otherwise clean (10-10)-oriented GaN surface, reaction N2H4(g) + CH3* → N2H3* + CH4(g) (exchange with a surface group; the molecule's H atom bonds to the surface group's C atom, and the rest of the molecule stays on the surface) at a surface Ga atom, a neighbouring N bears H, 1.32 nm² cell; r2SCAN+rVV10; transition-state interatomic distance of the H–C bond made in the reaction: 1.23 angstrom; TS bond length of the N–H bond that is cleaved: 1.65 angstrom; TS bond length of the Ga–C bond that is cleaved: 2.24 angstrom; lower bound on ν‡ (imaginary mode, absolute value): 435 cm⁻¹